First-principles data

compound, symmetry, functional, remark, combined area of the spin-up and spin-down Fermi surfaces [Å⁻²], average carrier speed at the Fermi level [×10⁵ m/s], "g(EF), electronic density of states per atom at the Fermi level [states/(eV atom)]"
CaCu5-type LaCu5, -, LAK, not checked against measurements, 29.9, 5.43, 0.620
CrB-type YSi, "Cmcm, no. 63", DFT-PBEsol, not checked against measurements, 18.0, 4.82, 0.526